DFT results

Task: estimate the optB88-vdW result for NbSnPt2Se8 (P2/m).
Answer: density of states within about 0.4 eV of the Fermi level 0.330 states/eV per atom

Task: estimate the PET-OMat-S+D3(BJ) (machine-learned potential) result for Cd3Mg2Te5 (Imm2).
Answer: mean lattice thermal conductivity at 300 K 2.889 W/(m K) and mean lattice thermal conductivity at 300 K with a single isotope of each element 2.925 W/(m K)

Task: estimate the HSE06 result for MnNi (P-6m2) (remark: not the ground state; doubtful).
Answer: density of states within about 0.2 eV of the Fermi level 0.710 states/eV per atom and mean Fermi velocity 6.537 10⁵ m/s

Task: estimate the MACE-MPA-0 (machine-learned potential) result for SrCaPt2Ga2 (P-3m1).
Answer: bulk modulus 58 GPa

Task: estimate the r²SCAN result for K2Na2SeTe (P4mm).
Answer: lowest optical phonon at the zone centre (negative if imaginary) 70.38 cm⁻¹, mean electronic relative permittivity 3.719, long-wavelength refractive index (mean over directions) 1.928 and birefringence (extraordinary less ordinary index) -0.011

Task: estimate the SG4 result for Nb4SiGeC2 (P-6m2).
Answer: density of states within about 0.2 eV of the Fermi level 0.386 states/eV per atom

Q: What does r²SCAN give for AgAl (Pmma)?
A: The lattice constant a is 4.769 Å, the lattice constant b is 2.821 Å, the lattice constant c is 4.855 Å, the density is 6.856 g/cm³ and the mean distance to the nearest neighbour is 2.801 Å.

Task: estimate the r2SCAN+D3(BJ)-ATM result for Sn2HfGeN4 (Cm) (under uniaxial strain of +3% in the [010] direction).
Answer: lowest optical phonon at the zone centre (negative if imaginary) 82.13 cm⁻¹, mean electronic relative permittivity 8.625 and long-wavelength refractive index (mean over directions) 2.937